At the r²SCAN level, a Sb-on-Se substitution (Sb_Se) (site 1 of 6) in trigonal SnZrHfSe6 (space group No. 156) (1 in 24) (remark: doubtful: the moment doesn't fit the electron count, so bands are partly filled on this k-mesh) shows a calculated E_gap (HOMO-LUMO) of 0.000 eV.

According to rev-vdW-DF2, the (11-20) trigonal GeSiCSn surface (space group No. 156) (7.4 Å film) (remark: doubtful: it includes the strain energy of another functional's geometry) has a surface energy γ of 0.96 J/m^2.

According to r²SCAN, monoclinic Ga9In2AlN12 (space group No. 8) (remark: doubtful: it includes the strain energy of another functional's geometry) has a mixing energy relative to InGa3N4 and AlGa3N4 in the Cm structure of -7.409 meV/atom.

At the HSEsol level, the (111) surface of cuprite (Cu2O) (9.8 Å film) shows a CBM depth below vacuum of 3.87 eV. Experiment gives Cu2O (cuprite, Pn-3m) an electron affinity of 3.1 eV (300 K, approximate value).

At the PBE level, a neutral Li-on-Nb antisite (Li_Nb) (site 2 of 2) in rhombohedral Nb2LiNaO6 (space group No. 146) (40-atom cell) shows a mean outward NN displacement Δr around the defect of 0.278 Å and a largest atomic shift in the host crystal of 0.426 Å.

According to r2SCAN+rVV10, BiInSb2Te6 (space group Cm) has a calculated energy band gap of 0.00 eV.

At the PBEsol level, a neutral S vacancy in wurtzite ZnS (space group P63mc) (36-atom cell) shows a mean outward NN displacement Δr around the defect of -0.318 Å and a largest atomic shift in the host crystal of 0.517 Å.

At the PBE level, a neutral missing Cd atom (v_Cd) in perovskite CdCsF3 (40-atom cell) (remark: doubtful: the moment doesn't fit the electron count, so bands are partly filled on this k-mesh) shows a total magnetic moment per cell of 0.750 Bohr magnetons and a maximum local spin moment of 0.036 Bohr magnetons.

According to SevenNet-l3i5 (machine-learned potential), a neutral single vacancy (v_Si) (site 1 of 2) in R8 Si (32-atom cell, from the pure elements) has an energy of formation of 1.48 eV.

At the AM05 level, the (11-20) surface of CuGaSTe (space group R3m) (4.0 Å film) shows an IP of 5.24 eV.

According to revPBE, TiW4 (space group R-3m) (remark: doubtful: it includes the strain energy of another functional's geometry) has an E_f of -0.09 eV per atom.

According to PBE0@PBE, the (110) surface of zinc-blende GaN (space group F-43m) (6.4 Å film) has a CBM depth below vacuum of 3.69 eV. Experiment gives GaN (P63mc) an electron affinity of 4.06 eV (approximate).

At the r²SCAN level, the (010) orthorhombic MoW2NbSi8 surface (space group No. 65) (11.9 Å film) shows a density of electronic states g(E) within roughly 0.2 eV on either side of the Fermi level of 0.384 states/eV per atom.

At the r²SCAN level, tetragonal Zr2LaNaO6 (space group No. 121) (remark: doubtful) shows a mean NN distance of 2.182 Å and a cell parameter along the c axis of 8.346 Å.

According to PBE, the (100) surface of Zr5C2N3 (space group C2/m) (14.6 Å film) has an electron work function of 2.61 eV.

At the RPBE level, the (110) cubic BN surface (space group No. 216) (11.5 Å film) shows an IP of 6.53 eV.